DFT results

Calculations on Nb$_5$Rh$_2$Pt (Pmm2) with PBE yield a mean atomic volume of 16.8 Å³ per atom.

Calculations on SrHf(BO3)2 (R-3) with PBE yield a mean atomic volume of 12.5 Å³ per atom.